{"formula": "Cr₆SnGe", "sg": "No. 187", "case": "1 + 1 superlattice", "xc": "r²SCAN", "volume [Å^3/atom]": 13.1}
{"formula": "Sr₆Sn₂O", "sg": "No. 164", "xc": "r²SCAN", "volume [Å^3/atom]": 32.1}
{"formula": "Nb₆TeS", "sg": "No. 210", "case": "2 + 2 superlattice", "xc": "HSE", "volume [Å^3/atom]": 16.9}
{"formula": "La4MgAgPb2", "sg": "P4/nmm", "case": "2 + 2 superlattice", "xc": "r²SCAN", "volume [Å^3/atom]": 30.8}